{"formula": "K3SbO4", "sg": "P2/c", "case": "121Sb Mössbauer spectroscopy", "xc": "r2SCAN meta-GGA", "isomer shift (IS) at the Sb site relative to InSb [mm/s]": 7.08, "antimony nuclear quadrupole coupling e²Qq [mm/s]": -4.61, "electric field gradient Vzz at Sb [×10²¹ V/m²]": 10.5, "asymmetry parameter of the electric field gradient at Sb": 0.32}